Q: What does rev-vdW-DF2 give for orthorhombic CsRbSnBrCl₅ (Imm2, no. 44) (remark: doubtful: it includes the strain energy of another functional's geometry)?
A: The ΔE_mix vs. F4̄3m CsRbSnBr₆ and F4̄3m CsRbSnCl₆ is 3.053 meV per atom.